First-principles data

We ran PBEsol on the (100) surface of In2CuAu6 [P42/mnm] (8.8 Å thick) and found that its work function is 4.52 eV.